Calculated properties

Within r2SCAN meta-GGA, Ta3NbAu [Cm, no. 8] is found to have a DOS within ~0.4 eV of EF of 0.839 states/eV per atom, an ω_max(Γ) of the simulation cell of 211.3 1/cm and a formation energy referenced to the I4/m phases of Ta4Au and Nb4Au of 0.349 meV/atom.
Within PET-OMat-S (machine-learned potential), Ba2Ca2ZnCdS6 [Amm2, no. 38] is found to have an E_form of -1.62 eV atom⁻¹.
HfTiV2Ge2 [I4mm, no. 107] was studied in HSE06 hybrid DFT, where its volume equals 15.6 Å³/atom.
SiH3Br [Cmc21] (at 1 GPa) was studied in r2SCAN+D3(BJ), where its volume equals 15.6 Å³/atom.
Within HSE06+D3, CH4 [I-43m, no. 217] (at p = 0.5 GPa) is found to have a calculated band-gap energy of 9.59 eV.
Within DFT-LDA, Bi4Sb2Se3 [P-3m1] is found to have a bulk elastic modulus of 52 GPa.
Within DFT (PBEsol), Mg2TiSn [P4/mmm] is found to have a volume of 19.4 Å³/atom.
KNaSbH [P3m1, no. 156] was studied in DFT (PBEsol) (remark: without LO-TO splitting), where its highest phonon wavenumber at q = 0 (without LO–TO splitting) equals 1587 1/cm.
Cu2IrMg [P4/mmm, no. 123] was studied in r2SCAN meta-GGA, where its volume equals 13.3 Å³/atom.
Within HSE06 hybrid DFT, MgHgTe2 [I-42d, no. 122] (at p = 1 GPa) (remark: without LO-TO splitting) is found to have a highest phonon wavenumber at q = 0 (without LO–TO splitting) of 264 1/cm.
MgZnSe2 [P-4m2, no. 115] (superlattice, 1/1 stacking) was studied in rSCAN, where its volume equals 24.4 Å³/atom.
BaSrScNbO6 [Cm, no. 8] was studied in r2SCAN meta-GGA, where its calculated direct band gap equals 3.383 eV.
Within DFT (PBEsol), InB3P3Sb [P3m1] is found to have a bulk elastic modulus of 109 GPa.
Within rVV10, CaAs2 [Cmcm, no. 63] (remark: doubtful: it includes the strain energy of another functional's geometry) is found to have an E − E(P21/m) of 39.97 meV/atom.
Within PET-OMAD-S (machine-learned potential), Tl2SCl6 [Fm-3m, no. 225] is found to have a volume of 24.6 Å³/atom.
K2PtAs2 [Cmcm, no. 63] (keeping the K2PtP2 lattice) was studied in r2SCAN meta-GGA, where its wavenumber of the lowest-lying optical phonon at the Brillouin zone centre (negative if imaginary) equals 25.09 1/cm.